Simulation summary

PtS2, sheet, on the lattice of PtSe2 by HSEsol → electron affinity 4.8 eV
SnPt2Se3S3, nanosheet by PBE+D3(BJ) (remark: doubtful) → electron affinity 5.3 eV
HfSeTe, sheet by GGA-PBE (remark: doubtful) → electron affinity 5.1 eV
BiAs2SbSe3Te3, nanosheet by HSE06@PBE (remark: doubtful) → electron affinity 4.4 eV
ordered Sn0.5Ge0.5Bi2Te4, nanosheet by HSE (remark: doubtful) → electron affinity 5.0 eV
ordered In0.5Ga0.5Se, nanosheet, +0.75% in-plane biaxial strain by GGA-PBE (remark: doubtful) → electron affinity 4.6 eV
BiSbTe3, nanosheet by r²SCAN (remark: doubtful) → electron affinity 4.4 eV
ordered TiS0.25Se1.75, nanosheet, constrained to the Sn4SSe7 lattice by GGA-PBE → electron affinity 5.3 eV
Bi3AsSe6, nanosheet, εxx = +4.8%, other strain components zero, x ∥ shortest lattice vector by PBE0@PBE (remark: doubtful) → electron affinity 5.1 eV
MgSnS2, sheet, +4% uniaxial strain along a shortest lattice vector by HSE06@PBE (remark: doubtful) → electron affinity 4.5 eV
Sb2SeTe2, nanosheet, +3% in-plane biaxial strain by PBE+D3(BJ) (remark: doubtful) → electron affinity 4.5 eV
CdZnI4, sheet by rev-vdW-DF2 → electron affinity 4.3 eV
ordered Hf0.5Ti0.5AsBr, nanosheet, +2% in-plane biaxial strain by HSE (remark: doubtful) → electron affinity 3.6 eV
MoSeS, sheet by HSEsol (remark: doubtful) → electron affinity 3.5 eV
ordered SnS0.5Te0.5, nanosheet, +2% in-plane biaxial strain by GGA-PBEsol → electron affinity 3.7 eV
AlN (aluminum nitride), nanosheet, uniaxial Δa/a0 = +0.8%, with a the shortest lattice vector by PBE0@PBE → electron affinity 1.8 eV
W2Se3S, sheet, +3% uniaxial strain along a shortest lattice vector, other dimensions held by HSE06@PBE → electron affinity 3.5 eV
CdInAlTe4, sheet by PBE+D3(BJ) → electron affinity 4.3 eV
ordered BaSn0.5Ge0.5S2, nanosheet by GGA-PBE (remark: doubtful) → electron affinity 2.2 eV
GeSb2SeTe3, nanosheet by rVV10 (remark: doubtful) → electron affinity 4.2 eV
AsSbSeTe2, nanosheet by GGA-PBE → electron affinity 4.3 eV
Bi2Se3, sheet by GGA-PBEsol → electron affinity 4.5 eV
InS, sheet by PBE0@PBE → electron affinity 4.1 eV
ordered ZnSe0.5Te0.5, nanosheet, constrained to the Sn2SeTe lattice by HSE (remark: doubtful: a control may not isolate what it is meant to, or may not be quite as described) → electron affinity 3.6 eV
ordered Sn0.5Ge0.5Se, nanosheet, +1.2% in-plane biaxial strain by GGA-PBE (remark: doubtful) → electron affinity 3.7 eV
In2Sb2STe5, sheet by GGA-PBE (remark: doubtful) → electron affinity 4.8 eV
ordered W0.75Mo0.25S2, nanosheet, uniaxial strain of -1% in the sheet plane, transverse to the shortest primitive vector by GGA-PBEsol → electron affinity 3.9 eV
Zr2Pt2Te3Se5, sheet by HSE (remark: doubtful: the step to a band edge, which was taken from another method's bands, may not hold here) → electron affinity 4.6 eV
HfO2, sheet by WC → electron affinity 3.4 eV
GaTe (gallium telluride), nanosheet by HSEsol → electron affinity 3.6 eV
ordered SnS0.5Se0.5, nanosheet, uniaxial strain of +3.2% in the sheet plane, transverse to the shortest primitive vector, no Poisson relaxation by LAK → electron affinity 3.1 eV
PbSe, sheet by GGA-PBE → electron affinity 3.2 eV